Y4PS3 (Pm-3m); GGA-PBE (remark: doubtful); alloy formation enthalpy from the Fm-3m parent compounds YS and YP: -44.38 meV/atom